First-principles data

the indium gold oxide InAuO in Cmme, orthorhombic (at 6 GPa) was studied in DFT-PBE, where its volume per atom equals 18.7 Å³/atom.
LiCdAsO4 in I-4 was studied in DFT-PBE, where its volume per atom equals 15.1 Å³/atom.
Within DFT-PBEsol, CoPdSbAs in Pmm2, orthorhombic (+1.2% biaxial strain in the (001) plane) (remark: doubtful: the k-mesh, or the interpolation on it, may be too coarse) is found to have a D(E) averaged from about 0.2 eV below to about 0.2 eV above E_F of 0.581 states/eV per atom.
the indium gallium aluminum oxide InGaAl2O6 in R3, rhombohedral (R3 order with 88% unlike pairs) was studied in DFT-PBEsol, where its volume per atom equals 9.8 Å³/atom.